Experiment gives unstrained MnAl (τ, P4/mmm) an ordered moment of 1.94 μB (for Mn).
Q: What does DFT (LDA) give for MnAl (Pm-3m) (+1% biaxial strain in the (111) plane)?
A: The density of electronic states g(E) within roughly 0.2 eV on either side of the Fermi level is 1.094 states/eV per atom, the avg. Fermi velocity vF is 2.628 10⁵ m/s, the spin polarisation near the Fermi level is -82.63 %, the highest spin moment of any atom is 1.774 μB, the strain energy Es is 2.852 meV/atom and the ⟨σ∥⟩ (tension positive) is 3.737 GPa.

Q: What does DFT (LDA) give for monoclinic Nb₄C₂SeSTe₂ (#8) (+0.5% biaxial strain parallel to (100))?
A: The calculated bandgap energy is 0.00 eV.

Q: What does optB88-vdW give for tetragonal HfNb₂Mo (#123) (remark: without LO-TO splitting)?
A: The highest Γ-point phonon frequency is 221 cm-1.

Q: What does MACE-MPA-0 (machine-learned potential) give for tetragonal CaNbNO₂ (#99)?
A: The volume per atom is 13.9 Å³/atom.